First-principles data

We ran GGA-PBEsol on Nb2ZrHfO8 (space group Pmm2, #25) (+1% biaxial strain in the (001) plane) and found that its a-axis length is 3.588 angstrom, its b-axis length is 7.154 angstrom, its lattice constant c is 5.031 angstrom, its ρ_calc is 7.503 g/cm³, its mean nearest-neighbour distance is 2.058 angstrom and its shortest center-to-vertex distance in the Nb coordination polyhedron is 2.031 angstrom.
When VTi2Hf2N5 (space group Imm2, #44) is calculated with GGA-PBEsol, the a-axis length is 3.055 angstrom, the b-axis length is 4.332 angstrom, the lattice constant c is 15.22 angstrom, the ρ_calc is 9.455 g/cm³ and the mean nearest-neighbour distance is 2.130 angstrom.
When La2RuVO6 (space group P4/mmm) (at 2.5 GPa) is calculated with GGA-PBE, the a-axis length is 3.978 angstrom, the lattice constant c is 7.660 angstrom, the ρ_calc is 7.204 g/cm³, the mean nearest-neighbour distance is 2.098 angstrom, the shortest center-to-vertex distance in the La coordination polyhedron is 2.734 angstrom and the maximum first-shell bond length around lanthanum is 2.814 angstrom.
When GaInSSe (space group P-6m2, #187) is calculated with PBE+D3(BJ), the a-axis length is 3.807 angstrom, the lattice constant c is 16.11 angstrom, the ρ_calc is 4.853 g/cm³ and the mean nearest-neighbour distance is 2.509 angstrom.